Task: estimate the harmonic transition-state theory on optB88-vdW//rev-vdW-DF2 result for the splitting of surface-bound SiH3Cl into surface-bound SiH2Cl and H on the Ni/Si-terminated (111) face of NiSi already carrying 2.6 PF3 adsorbates per square nanometer (lateral cell area: 1.16 nm²) (remark: the same calculation in rev-vdW-DF2 missed its lab check on clean surfaces' barriers).
Answer: log10 of the backward rate constant in site⁻¹ s⁻¹ at 300 °C and unit coverages -3.1 and log10 of the reactive sticking coefficient at 300 °C, neglecting site blocking by the layer -4.3

Task: estimate the HSE result for a Mg_B-V_N pair in h-boron nitride in P63/mmc (at the measured lattice, charge -1, spin 1/2, about Cs symmetry, nucleus: N with 3 B at 1.46 to 1.55 Å, 1.55 Å from the atom with the most spin, mean of 2 alike).
Answer: isotropic part of the nitrogen-14 hyperfine tensor -1.58 MHz, ¹⁴N anisotropic hyperfine constant b (A∥ = a + 2b) 1.19 MHz, C_Q(¹⁴N) 1.15 MHz, quadrupolar asymmetry parameter η_Q 0.11, net unpaired spin inside the atomic Voronoi polyhedron 0.019 electrons and N_p↑ − N_p↓ in the atom's PAW sphere 0.007 electrons

Task: estimate the LAK on r2SCAN geometries result for an O atom (bonded to 3 Ga; 3.57 Å from the defect) at an O vacancy (charge +2; the missing O was bonded to 3 Ga; nearest metals Ga at 1.4 Å, Ga at 2.2 Å, Ga at 2.4 Å, Ga at 3.4 Å and Ga at 3.5 Å) in a-In-Ga-O (cation ratio In:Ga = 1:5) (remark: such values missed their lab check; a learned potential made the glass; the structure isn't a minimum in HSE06; includes a lasting rearrangement of the glass).
Answer: ¹⁷O quadrupolar coupling constant C_Q 5.33 MHz

Q: What does r2SCAN on HSE06 geometries give for a Ta_Hf-H_i pair in m-hafnia (charge +1, spin 1/2, about C1 symmetry, nucleus: Hf with 7 O at 2.04 to 2.24 Å, 3.41 Å from the atom with the most spin) (remark: hardly checked against measurements for such a metal; this charge is never the stable one; the isotropic part lacks core polarization)?
A: The Hf-177 isotropic HFCC is 7.80 MHz and the dipolar ¹⁷⁷Hf hyperfine coupling constant T (A∥ = a_iso + 2T) is -0.17 MHz.